Calculated properties

CoCuZnGa (P4mm)
functional: r2SCAN
imaginary part of the dielectric constant due to interband transitions at 0.5 eV: 53
imaginary part of the dielectric constant due to interband transitions at 0.75 eV: 28
imaginary part of the dielectric constant due to interband transitions at 1 eV: 20
imaginary part of the dielectric constant due to interband transitions at 1.25 eV: 24
imaginary part of the dielectric constant due to interband transitions at 1.5 eV: 23
imaginary part of the dielectric constant due to interband transitions at 2 eV: 14

hexagonal Pb3NiZr5 (P63/mcm)
functional: r2SCAN
imaginary part of the dielectric constant due to interband transitions at 0.5 eV: 64
imaginary part of the dielectric constant due to interband transitions at 0.75 eV: 34
imaginary part of the dielectric constant due to interband transitions at 1 eV: 25
imaginary part of the dielectric constant due to interband transitions at 1.25 eV: 18
imaginary part of the dielectric constant due to interband transitions at 1.5 eV: 18
imaginary part of the dielectric constant due to interband transitions at 2 eV: 17

orthorhombic Ag4PtPd (Pmmm)
functional: r2SCAN
imaginary part of the dielectric constant due to interband transitions at 0.5 eV: 43
imaginary part of the dielectric constant due to interband transitions at 0.75 eV: 30
imaginary part of the dielectric constant due to interband transitions at 1 eV: 18
imaginary part of the dielectric constant due to interband transitions at 1.25 eV: 16
imaginary part of the dielectric constant due to interband transitions at 1.5 eV: 16
imaginary part of the dielectric constant due to interband transitions at 2 eV: 15

orthorhombic Zn2AgCu5 (Amm2)
functional: r2SCAN
imaginary part of the dielectric constant due to interband transitions at 0.5 eV: 16
imaginary part of the dielectric constant due to interband transitions at 0.75 eV: 8.8
imaginary part of the dielectric constant due to interband transitions at 1 eV: 16
imaginary part of the dielectric constant due to interband transitions at 1.25 eV: 33
imaginary part of the dielectric constant due to interband transitions at 1.5 eV: 14
imaginary part of the dielectric constant due to interband transitions at 2 eV: 6.1

cubic CoGe2 (Fm-3m)
functional: r2SCAN
imaginary part of the dielectric constant due to interband transitions at 0.5 eV: 43
imaginary part of the dielectric constant due to interband transitions at 0.75 eV: 26
imaginary part of the dielectric constant due to interband transitions at 1 eV: 21
imaginary part of the dielectric constant due to interband transitions at 1.25 eV: 15
imaginary part of the dielectric constant due to interband transitions at 1.5 eV: 14
imaginary part of the dielectric constant due to interband transitions at 2 eV: 14

MgAu5 (C2/m)
functional: r2SCAN
imaginary part of the dielectric constant due to interband transitions at 0.5 eV: 89
imaginary part of the dielectric constant due to interband transitions at 0.75 eV: 44
imaginary part of the dielectric constant due to interband transitions at 1 eV: 22
imaginary part of the dielectric constant due to interband transitions at 1.25 eV: 12
imaginary part of the dielectric constant due to interband transitions at 1.5 eV: 7.9
imaginary part of the dielectric constant due to interband transitions at 2 eV: 5.3

Heusler SnCo2Sc
functional: r2SCAN
imaginary part of the dielectric constant due to interband transitions at 0.5 eV: 19
imaginary part of the dielectric constant due to interband transitions at 0.75 eV: 19
imaginary part of the dielectric constant due to interband transitions at 1 eV: 20
imaginary part of the dielectric constant due to interband transitions at 1.25 eV: 16
imaginary part of the dielectric constant due to interband transitions at 1.5 eV: 13
imaginary part of the dielectric constant due to interband transitions at 2 eV: 17

tetragonal Zn3Au4La2Ge (P-4m2)
functional: r2SCAN
imaginary part of the dielectric constant due to interband transitions at 3 eV: 7.1
imaginary part of the dielectric constant due to interband transitions at 5 eV: 7.5

Ba2Au2BiAs (P-6m2)
functional: r²SCAN+rVV10
imaginary part of the dielectric constant due to interband transitions at 3 eV: 11
imaginary part of the dielectric constant due to interband transitions at 5 eV: 6.5

tetragonal SnTl4Se3 (I4/mcm)
functional: r²SCAN+rVV10
imaginary part of the dielectric constant due to interband transitions at 0.5 eV: 1.8
imaginary part of the dielectric constant due to interband transitions at 0.75 eV: 4.7
imaginary part of the dielectric constant due to interband transitions at 1 eV: 6.3
imaginary part of the dielectric constant due to interband transitions at 1.25 eV: 9.6
imaginary part of the dielectric constant due to interband transitions at 1.5 eV: 12
imaginary part of the dielectric constant due to interband transitions at 2 eV: 17

hexagonal ZnAuHf (P-62m)
functional: r2SCAN
imaginary part of the dielectric constant due to interband transitions at 3 eV: 13
imaginary part of the dielectric constant due to interband transitions at 5 eV: 11

tetragonal RuCr2Nb3 (P4/mmm)
functional: r2SCAN
imaginary part of the dielectric constant due to interband transitions at 0.5 eV: 59
imaginary part of the dielectric constant due to interband transitions at 0.75 eV: 30
imaginary part of the dielectric constant due to interband transitions at 1 eV: 29
imaginary part of the dielectric constant due to interband transitions at 1.25 eV: 33
imaginary part of the dielectric constant due to interband transitions at 1.5 eV: 34
imaginary part of the dielectric constant due to interband transitions at 2 eV: 37